When Zr<sub>4</sub>Ti<sub>3</sub>N<sub>7</sub> (P-1) is calculated with DFT-PBEsol, the density of states N(E) averaged over approximately E<sub>F</sub> ± 0.4 eV is 0.370 states/eV per atom. When Ge replacing Si (site 4 of 5) in RuNi<sub>4</sub>Si<sub>10</sub> (R-3m) (10% Ge) is calculated with WC, the density of states N(E) averaged over approximately E<sub>F</sub> ± 0.4 eV is 0.286 states/eV per atom. We ran DFT-PBEsol on CaCu<sub>3</sub>S<sub>3</sub> (R-3) and found that its density of states N(E) averaged over approximately E<sub>F</sub> ± 0.4 eV is 0.625 states/eV per atom. We ran r2SCAN+SOC on Hf replacing Ti (site 1 of 3) in TaTi<sub>5</sub>C<sub>4</sub>Si<sub>2</sub> (P-3m1) (1 in 20) and found that its density of states N(E) averaged over approximately E<sub>F</sub> ± 0.4 eV is 0.309 states/eV per atom.